Calculated properties

[r2SCAN+U] Cs3K2BaNi6O12 [P-1]: volume per atom = 17.0 Å³/atom